DFT results

With r²SCAN+rVV10, we obtain for glassy Hf$_{0.42}$Ti$_{0.31}$Al$_{0.15}$Zr$_{0.12}$O$_{1.93}$ (remark: a learned potential made the glass) a κ$_{min}$ (Cahill-Pohl, 300 K) of 1.0 W/(m·K), a glass-limit thermal conductivity from Cahill's formula for T ≫ Θ$_{D}$ of 1.2 W/(m·K), a longitudinal elastic wave speed of 5.34 km/s and a transverse acoustic velocity of 2.84 km/s.